Computed values

* InGa2As3 (space group Cc), As on In's site: DD-RSH-CAM transition level ε(+2/+1) measured from the VBM 0.50 eV, transition level ε(+2/+1) measured down from the CBM 0.65 eV, transition level ε(+1/0) measured from the VBM 0.84 eV, transition level ε(+1/0) measured down from the CBM 0.31 eV
* Y3Pd5(111) surface (space group Cmcm), Y termination above Y and 2 Pd: r2SCAN surface energy γ 1.3 J/m2
* CaInF5 (space group C2/c), Ca_{In} center: HSE06 (remark: further charges may be stable) transition level ε(0/−1) measured from the VBM 1.43 eV, transition level ε(0/−1) measured down from the CBM 5.94 eV
* Zn2Ge2As3P (space group C2), vanadium substituting for Zn, at the chemical potential limit most favorable to the defect: r2SCAN with HSE06 band edges formation energy (EF = Eg/2) 1.62 eV
* Rb2Cu(H2P2O7)2·2H2O(001) surface (space group P-1), O termination above H: r2SCAN computed forbidden gap width at the crystal surface 1.47 eV
* MgAs2 (space group I4122), Si_{As} center: HSE06 transition level ε(+1/0) measured from the VBM 0.53 eV, transition level ε(+1/0) measured down from the CBM 0.96 eV, transition level ε(0/−1) measured from the VBM 0.63 eV, transition level ε(0/−1) measured down from the CBM 0.85 eV
* AlN (space group P42/mnm), N on Al's site, in the growth that favours it most: r2SCAN with HSE06 band edges formation energy E_f of the defect with charge +2 for a Fermi level at the top of the valence band 5.86 eV, formation energy E_f of the defect with charge +1 for a Fermi level at the top of the valence band 6.89 eV, formation energy E_f of the defect with charge 0 for a Fermi level at the top of the valence band 9.22 eV, formation energy E_f of the defect with charge -1 for a Fermi level at the top of the valence band 11.76 eV, formation energy E_f of the defect with charge -2 for a Fermi level at the top of the valence band 14.87 eV, formation energy E_f of the defect with charge -3 for a Fermi level at the top of the valence band 19.01 eV
* molybdenite (molybdenum disulphide) (space group P63/mmc), Ba_{Mo} center: r2SCAN+rVV10 with HSE06 band edges (remark: further charges may be stable) emission bandwidth at 300 K for electron capture by a center of charge 0 0.18 eV